Simulation summary

a-SiO2 (4.1 OH/nm²), reaction O-[C4H12NSi]* + HfCp(OMe)3 → O-Hf(C5H5)(OMe)2* + [C4H12NSi]OMe (HfCp(OMe)3 = (cyclopentadienyl)trimethoxohafnium) at a full inhibitor layer of bis(dimethylamino)dimethylsilane (bound by SiMe2(NMe2)2 + H* → SiC4H12N* + C2H7N; 2.1 per nm²), A = 1.45 nm² per cell by rev-vdW-DF2//r2SCAN+rVV10 (remark: not checked against measurements; one patch of a glass that a learned potential made; the slab has a lower form) -> E(adsorbed products) − E(separated reactants) 0.28 eV
Ir(C2H5)(CO)3(a) → Ir(CO)3(a) + C2H5(a) on the iridium (111) surface by rev-vdW-DF2 (remark: this method puts whole depositions too far uphill; a ligand is bound by another atom than usual) -> energy of reaction with all species adsorbed separately 0.00 eV